Task: estimate the hybrid DFT (HSE06) result for an O atom (bonded to 1 H at 0.97 Å, 1 Ga at 1.86 Å and 1 In at 2.35 Å; bonded to the added H; 6.3 Å into the amorphous InGaZnO4 from the interface) at C on O's site with added H (charge +5; 5.2 Å into the amorphous InGaZnO4 from the interface) in a stack of a-SiO₂ on a-InGaZnO₄ (remark: one small model of the interface; includes a wider rearrangement of the stack; an unsure alignment; atoms move off their sites).
Answer: q_IAO(O) in the ground state -0.76 e

Q: What does hybrid DFT (HSE06) give for an O atom (bonded to 1 H at 0.96 Å, 1 Ga at 2.07 Å, 1 In at 2.21 Å and 1 Zn at 2.29 Å; bonded to the added H; 0.9 Å into the amorphous InGaZnO4 from the interface) at an O vacancy with added H (charge +3; 0.4 Å into the amorphous InGaZnO4 from the interface) in a stack of a-Al₂O₃ on a-InGaZnO₄ (remark: one small model of the interface; includes a wider rearrangement of the stack; an unsure alignment; atoms move off their sites; the passivant doesn't stay bonded at the defect)?
A: The q_IAO(O) in the ground state is -0.79 e.

Task: estimate the hybrid DFT (HSE06) result for an O atom (bonded to 1 Si at 1.58 Å and 1 Hf at 2.01 Å with an angle of 117°; 3.4 Å from the defect's centre; 0.3 Å into the amorphous SiO2 from the interface) at an O vacancy with 2 Al in place of 2 Hf beside it (charge +2; 1.2 Å into the monoclinic HfO2 from the interface) in a stack of monoclinic HfO₂(001) slab supported on non-crystalline SiO₂ (remark: one small model of the interface; atoms move off their sites).
Answer: q_IAO(O) in the ground state -0.86 e

Task: estimate the hybrid DFT (HSE06) result for an O atom (bonded to 1 Si at 1.59 Å and 1 Sb at 1.94 Å with an angle of 142°; bonded to the added Sb; 4.8 Å into the amorphous SiO2 from the interface at the Si face (0001) of 4H-SiC) at a Si dangling bond (backed by three O) with Sb in place of the Si (charge 0; 4.8 Å into the amorphous SiO2 from the interface at the Si face (0001) of 4H-SiC) in a stack of SiO2 on the polar faces of 4H-SiC (remark: one small model of the interface).
Answer: q_IAO(O) in the ground state -0.93 e